cotunnite-type CaH2 | GW (G₀W₀@HSE06) | calculated band gap: 5.4 eV
K2Mn3CuP3 (P4/nmm) | r²SCAN | calculated band gap: 0.3 eV
MgFe2O4 (Cmcm) | r²SCAN+U | calculated band gap: 1.8 eV
CuB3Se5 (P1) | HSE06 | calculated band gap: 2.5 eV
TiFe5Si2 (R-3m) | r²SCAN+rVV10 | calculated band gap: 0.0 eV
K2VAsO5 (Pma2) | HSE06 | calculated band gap: 1.0 eV
NaLi(BF4)2 (Amm2) | r²SCAN0 | calculated band gap: 12.1 eV
PbZnB2O5 (C2) | HSE06 | calculated band gap: 4.8 eV